Simulation summary

amorphous Si3N4 with 4.3 NH2 and 4.3 NH per nm², reaction N-H* + Ti(NMe2)4 → N-Ti(NMe2)3* + HNMe2 (Ti(NMe2)4 = tetrakis(dimethylamido)titanium) at a full inhibitor layer of acetylacetone (enol) (bound by Hacac + NH2* → C5H7O2* + NH3; 3.4 per nm²), 1.16 nm² cell, gas at 10 Pa by transition-state theory on rev-vdW-DF2//r2SCAN+rVV10 (remark: not checked against measurements; from a constrained structure, not a true saddle; its edge-sharing tetrahedra may be unusually reactive; one patch of a glass that a learned potential made; the slab has a lower form; with estimated vibrations) → log10 of the rate constant from the adsorbed state in s⁻¹ at 250 °C -58.2
amorphous SiO2 surface with an OH density of 4.1 nm⁻², reaction [C7H17NO2Si]H* + Hf(NMe2)4 → [C7H17NO2Si]Hf(NMe2)3* + HNMe2 (Hf(NMe2)4 = tetrakis(dimethylamido)hafnium) at a full inhibitor layer of (3-aminopropyl)triethoxysilane (bound by APTES + H* → SiC7H18NO2* + C2H6O; 1.4 per nm²), 1.45 nm² cell, gas at 10 Pa by transition-state theory on ωB97M-V//r2SCAN+rVV10 (remark: not checked against measurements; a higher saddle may lie on the way; one patch of a glass that a learned potential made; the slab has a lower form; with estimated vibrations) → log10 of the rate constant from the adsorbed state in s⁻¹ at 250 °C 7.6
amorphous Al2O3 surface with an OH density of 7.2 nm⁻², reaction O-[C2H5]* + MoCl5 → O-MoCl4* + [C2H5]Cl at a full inhibitor layer of iodoethane (bound by EtI + H* → C2H5* + HI; 4.5 per nm²), less one molecule per cell,, 1.11 nm² cell, gas at 10 Pa by transition-state theory on HSE06-D3(BJ)//r2SCAN+rVV10 (remark: not checked against measurements; one patch of a glass that a learned potential made; the slab has a lower form; with estimated vibrations) → log10 of the rate constant from the adsorbed state in s⁻¹ at 400 °C 3.3
amorphous HfO2 surface with an OH density of 6.7 nm⁻², reaction MoO2Cl2 → MoO2Cl* + Cl* at a full inhibitor layer of 3-hexyne (bound by hexyne + H* → C6H11*; 2.5 per nm²), 1.19 nm² cell, gas at 10 Pa by transition-state theory on optB88-vdW//r2SCAN+rVV10 (remark: not checked against measurements; from a constrained structure, not a true saddle; one patch of a glass that a learned potential made; the true top may be higher; with estimated vibrations) → log10 of the rate constant from the adsorbed state in s⁻¹ at 400 °C 11.5
bare Ru(0001), reaction [C4H9S]* + Ru(EtCp)2 → EtCp* + [C4H9S]Ru(EtCp) (Ru(EtCp)2 = bis(ethylcyclopentadienyl)ruthenium) at a full inhibitor layer of butanethiol (bound by BuSH → C4H9S* + ½ H2; 5.7 per nm²), less one molecule per cell,, 1.57 nm² cell, gas at 10 Pa by transition-state theory on rev-vdW-DF2//r2SCAN+rVV10 (remark: not checked against measurements; an inhibitor lifts off the surface, over an unknown barrier; from a constrained structure, not a true saddle; includes a rearrangement of the surface; its electronic state is in doubt; the top may be a constrained point on the way into the layer; with estimated vibrations) → log10 of the rate constant from the adsorbed state in s⁻¹ at 250 °C -15.1